First-principles data

crystal, system, method, remark, result
"substitutional zinc (Zn_Hf) near the interface in an amorphous HfO₂-on-InGaZnO₄ stack, both layers amorphous", "0.5 Å into the amorphous HfO2 from interface 2, at a site bonded to 8 O", HISS, one site in one model; a metastable level in HSE06; involves a charge at which the stack's own anions bond to each other; not converged with the cell's size; the same calculation in HSE06 missed its lab check, defect level (0/-1) above E_V of a-InGaZnO₄ 2.43 eV
(21-34) twinning boundary in the WC-type phase of TaN, -, PBEsol + Landauer transport, "the same calculation in r2SCAN missed its lab check on pure metals' clean boundaries; a lower structure may exist; sensitive to the cell, as the crystal has few channels", "specific resistance (resistance × area) 85.6 fΩ m²; ⟨R⟩, average electron reflection probability 76.3 %; conductance per area from the Landauer formula 0.008921 ×10¹⁵ S/m²"
the reaction AlH3(N(CH3)3)* → AlH2(N(CH3)3)* + H* on Al-terminated Al3Ta(110) precovered with 17.9 Ta per nm², 1.4 nm² cell, harmonic transition-state theory on rev-vdW-DF2, "this method missed its lab check on clean surfaces' barriers; a bond is so stretched that an adsorbate may be little more than its pieces; an adsorbed state may be short-lived; it may split as it lands; no saddle, as the path falls straight to the products; may be too fast, as any rise to the separated fragments isn't counted", log10(k_f/s⁻¹) at 200 °C 12.0; log10(k_f/s⁻¹) at 300 °C 12.2; log10(k_f/s⁻¹) at 400 °C 12.3
O vacancy with added 2 H near the interface of amorphous Al2O3 on ZnO(11-20), 0.5 Å into the ZnO from interface 1, HISS, one site in one model; a metastable level in HSE06; the same calculation in HSE06 missed its lab check, "ε(+1/0) − E_VBM, ZnO 1.48 eV"
"ZnEt2 adsorbed on bare diamond(100), with symmetric dimers (2×1)", "coverage 0.99 per nm², intact", r2SCAN+rVV10, "a lower magnetic state wasn't used; at best metastable, as a reacted form is lower in r2SCAN+rVV10", surface distortion energy 0.30 eV; E_def(adsorbate) 1.52 eV; interaction energy of the deformed adsorbate and surface -3.14 eV; nonlocal dispersion contribution to the adsorption energy -0.51 eV
amorphous indium gallium zinc oxide with an atomic ratio of In:Ga:Zn = 2:1:3, "O atom (bonded to 2 In and 1 Zn at 1.92 to 2.11 Å), defect-free, quenched sample 3", HSE06 on r2SCAN geometries, such values missed their lab check; a learned potential made the glass, ¹⁷O quadrupole coupling C_Q (eQV_zz/h) 5.82 MHz
F-decorated V_N near the interface between Si₃N₄ and the polar Al₀.₂₅Ga₀.₇₅N surfaces, "1.2 Å into the amorphous Si3N4 from interface 1, the metal face, (0001), of Al0.25Ga0.75N against Si3N4", DFT-HSE06, one site in one model; not checked against measurements, "energy required to remove the F atom to a free neutral atom at fixed defect charge +2 6.55 eV; energy required to remove the F atom to a free neutral atom at fixed defect charge +1 4.45 eV; energy required to remove the F atom to a free neutral atom at fixed defect charge 0 5.23 eV; E_b vs. free F atom (E_F = E_V of Al₀.₂₅Ga₀.₇₅N, positive when bound) 5.20 eV; energy gain on capture of a neutral F atom from vacuum (Fermi level at the centre of the Al₀.₂₅Ga₀.₇₅N gap, positive if exothermic) 5.40 eV; F binding energy E_b (free-atom reference, positive if bound, E_F at the Al₀.₂₅Ga₀.₇₅N CBM) 4.65 eV"
Y in place of Hf in a stack of (010) monoclinic HfO₂ between (110) Mo electrodes, "2.6 Å from the electrode's outer plane at interface 1, at a site bonded to 1 Mo + 5 O, 9.4×10¹³ per cm²", DFT-r2SCAN, one site in one model, "electron transfer to the electrode from the defect (QTAIM/Bader), number of electrons -0.21; d_min of the Y atom (bond to O) 2.150 Å; Bader charge on Y 2.08 e"